Calculated properties

According to DFT-LDA, a V_{O}^× center (5-fold site) in post-perovskite CaIrO3 (30-atom cell) has a density of states within about 0.4 eV of the Fermi level of 0.508 states/eV per atom.

At the DFT (PBEsol) level, TiNbAl6 in C2/m shows a density of states within about 0.4 eV of the Fermi level of 0.320 states/eV per atom.

At the DFT (PBE) level, PbSiGe2 in Pmm2, #25 shows a density of states within about 0.4 eV of the Fermi level of 0.123 states/eV per atom.

According to rev-vdW-DF2, a P_{S} center in 3R-Nb2CS2 (1 in 14) has a density of states within about 0.4 eV of the Fermi level of 0.295 states/eV per atom.